Q: What does r2SCAN give for the (0001) surface of Pd3AgAu5 (P31m) (slab: large)?
A: The ΔE_O* (r2SCAN) is 2.43 eV, the OOH adsorption energy using the regularized-restored SCAN (r²SCAN) functional is 4.31 eV and the ΔE(O*) − ΔE(OOH*) computed with r2SCAN is -1.89 eV.